DFT results

crystal, space group, system, method, remark, result
clean RuAl(110), -, "ordered monolayer of the carboxylic acid C19H38O2 (R-COOH → RCOO* + ½ H2, R = octadecyl), molecular coverage 5.32 nm⁻², 2 per periodic cell", rev-vdW-DF2, this kind of calculation missed its lab check; r2SCAN+rVV10's magnetism here may be an artefact; such changes were mostly too negative, WF shift vs. uncoated substrate -1.60 eV
reaction Cu(P(CH3)3)(Cp)* → Cu(Cp)* + P(CH3)3* on Al-terminated θ-CuAl2(001) precovered with 2.7 CH3CH(CH2)CH3 per nm², -, surface cell area 1.83 nm², harmonic transition-state theory on RPBE//rev-vdW-DF2, "the surface itself rearranges; the layer rearranges into a higher form than its reference, and a lower one may exist; the search may have missed a lower arrangement of the layer; may be too fast, as any rise to the separated fragments isn't counted", "log10 of the reactive sticking coefficient at 300 °C, neglecting site blocking by the layer -20.3"
wet-etch step in which HF in water breaks the Ge-Si bond of the SiGe cluster model Ge(OH)F2-SiH3, -, "1 M etchant, 3 more waters treated explicitly, associative channel", ωB97M-V/C-PCM//B3LYP-D4, this method missed its lab check, "G_rel of the reactant complex (RC) at 25 °C, with the infinitely separated reactants set to zero 26.6 kJ mol⁻¹; Gibbs free energy change for forming the intermediate adduct from the separated reactants at 25 °C 24.0 kJ mol⁻¹; G_rel of transition state 2 (H transfer and Ge–Si bond rupture, 25 °C, zero at the isolated reactants) 194.5 kJ mol⁻¹; relative Gibbs energy of the post-reaction complex (25 °C, separated reactants as zero) 14.6 kJ mol⁻¹"
reaction AlCl* → Al* + Cl* on Al/Rh-terminated RhAl(110) precovered with 4.9 AlCl per nm², -, surface cell area 1.01 nm², harmonic transition-state theory on RPBE//rev-vdW-DF2, "an adsorbed state may be short-lived; the barrier may be too high, as the path starts above the reactants' lowest state", "log10 k_b (s⁻¹ per site, unit coverages) at 300 °C 9.3"
the reaction Hf(NH2)Cp2Cl* → HfCp2Cl* + NH2* on Hf/N-terminated HfN(100), -, -, rev-vdW-DF2, -, "stretched Hf-N bond length in the TS geometry (bond breaking) 2.94 angstrom; imaginary frequency of the transition state (magnitude, rigid slab) 191 cm^-1; net atomic Bader charges summed over the adsorbate in the transition state -1.50 e; ΔZPE‡ (forward) -0.07 eV"
Rh(acac)(cod) adsorbed on Rh(111) precovered with 23.5 B per nm², -, "1.57 nm² cell, acac: acetylacetonate, cod: 1,5-cyclooctadiene", optB88-vdW//rev-vdW-DF2, the same calculation in rev-vdW-DF2 missed its lab check on clean surfaces; the surface itself rearranges; an adsorbed state may be short-lived; the layer has a lower arrangement that the search missed; the search may have missed a lower arrangement of the layer, "surface binding energy of the adsorbate, E_b (negative if bound) -2.74 eV"
clean Ge(100)-p(2×2) surface with asymmetric dimers, -, "surface Ge atom (bonded to H and 3 Ge; 0.4 Å below the adsorbate-free surface's top heavy atom) beside reacted HI (split into I (on Ge) and H (on Ge)), adsorbed at a surface density of 0.78 × 10¹⁴ per cm²", PBEsol ΔSCF on r2SCAN+rVV10 geometries, "its lab check passed, but had no case like this; a 3p hole stands in for the 3d one; other products may be lower", binding energy E_b of the germanium 3d5/2 level with respect to the vacuum level of the surface without adsorbates (calibrated to one measured line) 33.99 eV; Ge 3d5/2 binding energy shift relative to the substrate peak 0.17 eV
Sb_6 cluster on monolayer MoTe2, -, "most stable configuration found, no reaction with the surface", rev-vdW-DF2, the same calculation in r2SCAN+rVV10 missed its lab check, binding energy per atom relative to isolated adatoms (positive = bound) 1.96 eV; detachment energy of one atom to an isolated adatom 2.41 eV; cluster binding energy per atom with respect to atoms in vacuum (> 0 if bound) 2.53 eV; fragmentation energy into adsorbed clusters of 4 and 2 atoms 1.21 eV; fragmentation energy into adsorbed clusters of 3 and 3 atoms 2.33 eV
transition state in the aqueous oxidation of the Ge-Ge bond of GeH3-GeH3 (a cluster model of germanium) by H2O2 with NH3, -, "3 further explicit waters, etchant at 1 mol/L, its parts already together, one-step oxidation; at this point: 2 Ge-O bonds form, Ge-Ge breaks and O-O breaks", B3LYP-D4/C-PCM, -, Ge-Ge bond distance (bond to the leaving group) 2.574 angstrom; abs(ν_imag) 521 cm^-1; length of the forming Ge–O bond 2.270 angstrom; attack angle relative to the bond to the leaving group 54 deg
amorphous In-Ga-Zn-O (In:Ga:Zn = 1:4:1), -, "O atom (neighbours Ga at 1.86 Å (which has 4 O), In at 2.05 Å (5 O), In at 2.16 Å (5 O)), melt-quench model no. 7, without defects", LAK ΔSCF on r2SCAN geometries, not checked against measurements; a learned potential made the glass, O 1s binding energy relative to the average for oxygen in the defect-free film 0.05 eV
A-type lanthanum oxide, -, "silicon-on-lanthanum substitution complexed with an oxygen vacancy (SiLa–VO), net charge +1, at the O lattice position having 4 La atoms 2.37 to 2.45 Å away", r²SCAN, such values missed their lab check, "O 1s binding energy shift relative to defect-free bulk in the initial-state approximation (single atom 2.1 Å from the defect centre) 0.66 eV; O 1s ΔBE (initial state, defective minus perfect crystal, 2-atom average at 2.5 Å from the defect center) 0.49 eV; O 1s BE(defective) − BE(pristine), initial state only, 2-atom mean for the lower-valued of 2 kinds of site at 3.3 Å from the defect centre -0.23 eV; average initial-state O 1s core-level shift (CLS, binding-energy scale) from pristine bulk for 2 atoms in the shell 3.3 Å from the defect center, higher in value of the shell's 2 environments 0.19 eV; O 1s binding energy shift relative to defect-free bulk in the initial-state approximation (single atom 3.8 Å from the defect centre) 0.23 eV; O 1s binding energy shift relative to defect-free bulk in the initial-state approximation (single atom 4.5 Å from the defect centre) -0.25 eV"
Ge(001)-(2×1):Cl, -, "reaction H(g) + Cl* → HCl(g) (abstraction by a radical) at a surface Sn atom next to Ge, 2.56 nm² surface cell", rev-vdW-DF2//r2SCAN+rVV10, r2SCAN+rVV10 missed its lab check on barriers, "activation energy with respect to the adsorbed reactant 0.01 eV; transition-state energy relative to the separated reactants -0.06 eV; reverse barrier from an intermediate 1.58 eV; E_a,overall incl. desorption (largest energy increase from any state to a later one) 0.29 eV"
(101) surface of α-cristobalite SiO2 with 4.9 F/nm², -, "ligand transfer F* + ZrCl4 → Cl* + ZrFCl3, which hands Cl to a top Si atom (originally bonded to 3 O and 1 F), 1.63 nm² surface cell", HSE06-D3(BJ)//r2SCAN+rVV10, r2SCAN+rVV10 missed its lab check on barriers; a higher saddle may lie on the way, "reaction barrier with respect to the adsorbed reactant 1.04 eV; transition-state energy relative to the separated reactants 0.52 eV; reverse activation energy from the adsorbed products 0.77 eV; E_a,overall (largest rise from any state to a later one, incl. desorption) 1.04 eV"
3C-SiC, F-43m, "P on Si's site next to a vacancy of Si, 3C polytype, charge -1, spin 1, about Cs symmetry, nucleus: Si with 4 C at 1.82 to 1.92 Å, 1.82 Å from the atom with the most spin, mean of 2 alike", HSE06, the isotropic part lacks core polarization, ²⁹Si principal hyperfine coupling constant (smallest in magnitude) 11.5 MHz; ²⁹Si A-tensor principal component of second-largest magnitude 12.5 MHz; ²⁹Si A-tensor eigenvalue of greatest magnitude 13.2 MHz
TiN(001)/HfO2(010)/TiN(001) heterostructure with HfO2 in the monoclinic phase, -, N atom (bonded to 5 Ti at 2.06 to 2.15 Å; 2.5 Å from the defect's centre; 2.1 Å into the electrode from the electrode's outer plane) at Al on Ti's site (0.4 Å outside the electrode's outer plane) in a stack, LAK ΔSCF on r2SCAN geometries, "atoms' shifts narrowly missed their lab check; one small model of the interface; the stack has a lower, rebuilt form", N 1s core-level shift (CLS) referenced to the same atom in the defect-free cell -0.33 eV
monoclinic ZrO2, P21/c, "Ir on Zr's site, charge -2, spin 1/2, about C1 symmetry, nucleus: Zr with 7 O at 2.03 to 2.29 Å, 3.81 Å from the atom with the most spin", PBEsol on HSE06 geometries, hardly checked against measurements for such a metal; this charge is never the stable one; the isotropic part is numerically unsure by about 3 MHz; the isotropic part lacks core polarization, ⁹¹Zr isotropic hyperfine coupling constant 4.10 MHz